Computed values

LaCe2H6 in Immm
functional: r²SCAN
enthalpy of formation: -0.69 eV per atom

Ti2CrSn4 in Cmce
functional: r²SCAN
net spin moment: 0.00 Bohr magnetons per atom

BaZn2MoN4 in Pmn2_1
functional: r²SCAN
average volume per atom: 14.6 Å³/atom

CoNi2Cu2 in R-3m
functional: r²SCAN
remark: the magnetic order is undecided
maximum atomic magnetic moment μ_max: 2.01 μB
saturation magnetization: 0.00 T
absolute spin polarisation at the Fermi level: 0.00 %
energetic preference for ferromagnetism over the lowest-lying alternative ordering: -2 meV per magnetic atom